DFT results

Compound & Symmetry & Case & Functional & Remark & Result \\
\hline
cleavage of the Hf-O bond in Hf(OSiH$_3$)$_2$(OH)-OSiH$_3$ (a model cluster for Hf silicate) by aqueous H$_3$PO$_4$ & - & 3 further explicit waters, etchant at 1 mol/L, a path on which the metal first binds the new group & r2SCAN-D4/SMD//B3LYP-D4 & this method missed its lab check; includes the metal's uptake of water; the metal may hold too few waters; forms with a further bridge, which can be much lower, were left out & Gibbs free energy change from the separated reactants to the product complex at 25 °C -57.6 kJ mol⁻¹ \\
Ge-O bond breaking by HF$_2$⁻(aq) in SiGe modeled as a GeH(SiH$_3$)$_2$-OH cluster & - & 3 further explicit waters, etchant at 1 mol/L, associative path & ωB97M-V/SMD//B3LYP-D4 & this method missed its lab check; the change with temperature is unreliable & ΔG‡ at 80 °C (maximum rise in G from the reactants or any prior minimum) 53.7 kJ mol⁻¹; base-10 logarithm of the per-bond Eyring rate in s⁻¹ at 80 °C and an etchant concentration of 1 mol L⁻¹ 4.9 \\
[Cd(HSO$_4$)(H$_2$O)$_5$]⁺ dissolved in water & - & octahedral, singlet, ligand bound by 1 sulfuryl O, protonated at sulfuryl O; ligand, in any protonation state: sulfate & B3LYP-D4/C-PCM with no outer waters & - & maximum harmonic vibrational wavenumber 3824 cm-1 \\
amorphous HfO2 & - & reaction Hf-O + H2S → Hf-SH + H-O of one molecule with one Hf-O bond, at one 2.12 Å bond picked for a low transition state, with the attacked Hf bonded to 7 O, and the leaving O to 3 Hf at angles of 103° and 141° to the bond & transition-state theory on r2SCAN+rVV10 & not checked against measurements; a learned potential made the glass; other bonds change too; the attacked bond doesn't fully break; a higher saddle may lie on the way; no tunnelling or back reaction & lg A at 25 °C (prefactor A in s⁻¹, incl. ZPVE contribution) 13.7; lg A at 400 °C (prefactor A in s⁻¹, incl. ZPVE contribution) 13.3; lg A at 900 °C (prefactor A in s⁻¹, incl. ZPVE contribution) 13.2 \\
HO$_2$⁻-induced Ga–N scission in Ga(OH)$_2$(H$_2$O)-NHGa(OH)$_2$(H$_2$O) (a cluster mimicking GaN) in aqueous medium via a pathway that preserves the reagent's O–O bond & - & 3 further explicit waters, etchant at 1 mol/L, a path on which the metal first binds the new group & ωB97M-V/SMD//B3LYP-D4 & this method missed its lab check; includes the metal's uptake of water; the metal may hold too few waters; forms with a further bridge, which can be much lower, were left out & free energy at 25 °C of the intermediate with the bond unbroken and a new non-aqua ligand on the metal centre, relative to the isolated reactants -52.5 kJ mol⁻¹ \\
ZrN & Fm$\bar{3}$m, cubic & V_Zr–Br complex, Br next to 6 N and 4 Zr & PBEsol on rescaled r2SCAN geometries & not checked against measurements; the small cell strains the interstitial, raising its energy & ZPE-uncorrected E$_{bind}$(Br_i–vacancy) with attraction taken as positive 4.76 eV; vacancy trap binding energy for the bromine interstitial (attraction positive, r2SCAN ZPVE included) 4.77 eV \\
MoC & P$\bar{6}$m2, hexagonal & gold diffusing by the vacancy mechanism, on C's site, paired with a vacancy of C & PBEsol on r2SCAN geometries & not checked against measurements; an upper bound; activation energies built on it missed their lab check & migration barrier within the (001) plane 3.00 eV; upper bound on the 3D migration barrier 4.38 eV; peak energy of the highest impurity–vacancy exchange step, measured from the most strongly bound impurity–vacancy pair 1.92 eV \\
O-deficient site (V_O) with added F close to the a-ZrO$_2$/a-Al$_2$O$_3$ interface & - & 5.2 Å into the amorphous Al2O3 from interface 1 & TASK & one site in one model; one charge is only metastable; the glass itself may hold the carrier; a nearby site is lower; a lower state of another sort isn't counted; involves a charge at which the stack's own anions bond to each other; the same calculation in HSE06 missed its lab check & thermodynamic charge-state transition energy (+3/+1) measured from the valence band top of amorphous ZrO$_2$ -0.49 eV \\
amorphous 2:1:3 indium-gallium-zinc oxide & - & In atom (bonded to 6 O; 2.45 Å from the defect) at interstitial H (charge +1; as a hydroxyl; nearest metals Zn at 2.4 Å, Ga at 2.4 Å, In at 2.4 Å, Zn at 2.6 Å and In at 2.7 Å) & LAK on r2SCAN geometries & such values missed their lab check, which had only other elements; a learned potential made the glass; includes a lasting rearrangement of the glass & ¹¹⁵In nuclear quadrupole coupling constant (C_Q) -182 MHz \\
NbC & Fm$\bar{3}$m, cubic & V_C–Cl complex, Cl next to 6 Nb and 12 C, including the vacancy's formation, Cl taken from Cl2 gas, removed C referred to the pure element & PBEsol on rescaled r2SCAN geometries & not checked against measurements; the defect's cell may have distorted, which slightly raises its energy & dissolution energy neglecting zero-point vibrations 2.07 eV; zero-point-corrected dissolution energy (zero-point term from r²SCAN) 2.11 eV \\
TiSi2 & Fddd & I migration by the interstitial mechanism, at rest I takes a site of Si and pushes that atom out, at the highest saddle for diffusion in three dimensions, I next to 4 Si and 5 Ti, host Si displaced off the lattice sites & DFT-r2SCAN & - & shortest I-Si interatomic distance 2.58 angstrom; shortest I-Ti interatomic distance 2.59 angstrom; off-center displacement of I from the vacancy at the nearest ideal Si site 1.43 angstrom \\
periodic bulk crystal of LaCl$_3$ & P63/m & etch reaction LaCl3(s) + 2 Hacnac(g) → LaCl(acnac)2(g) + 2 HCl(g) (acnac = 4-iminopent-2-en-2-olate) & ωB97M-V//r2SCAN+rVV10 & only r2SCAN+rVV10 has a lab check's verdict & overall reaction energy per atom removed 3.53 eV \\